DFT results

r2SCAN run on CHfInTi [P-6m2, No. 187] finished: enthalpy of formation = -0.78 eV per atom